Calculations on a (0 0 1)-oriented surface of B20 CrSi (9.2 Å thick) with GGA-PBE (remark: doubtful) yield a density of states within about 0.2 eV of the Fermi energy of 0.807 states/eV per atom, a spin polarization ratio near the Fermi energy of 14.35 % and a maximum spin magnetic moment on a single atom of 1.764 μ_B. Calculations on the neutral B(i) defect in WC-type NNb (supercell of 36 atoms) with PW91 (remark: doubtful) yield a density of states within about 0.4 eV of the Fermi energy of 0.196 states/eV per atom. Calculations on edgarbaileyite (Hg6O7Si2) with PBE+D3(BJ) yield an average spacing between neighboring layers of 3.802 angstrom. Calculations on the Si(Ge) defect in MnP-type GePd (25% Si-doped) with PBE+SOC yield a density of states within about 0.4 eV of the Fermi energy of 0.290 states/eV per atom. With GGA-PBEsol, we obtain for a (1 1 0)-oriented surface of CsCl-type AlCo (5.9 Å thick) a density of states within about 0.2 eV of the Fermi energy of 0.840 states/eV per atom. With GGA-PBE, we obtain for a (1 0 0)-oriented surface of Al3As2Sb (I-4m2) (8.3 Å thick) an electron affinity χ of 4.16 eV. Calculations on CCl4OSc4 (P2/m) with SevenNet-l3i5 (machine-learned potential) (remark: doubtful: it includes the strain energy of another functional's geometry) yield an enthalpy of formation of -1.99 eV atom⁻¹. With MACE-MPA-0 (machine-learned potential), we obtain for L10 PdNi (P4/mmm) a Voigt–Reuss–Hill shear modulus of 73.61 GPa, an isotropic Young's modulus in the Voigt–Reuss–Hill (VRH) scheme of 193.7 GPa, a C11 of 272.4 GPa, a C12 of 96.04 GPa, a C13 of 153.1 GPa and a C33 of 227.3 GPa.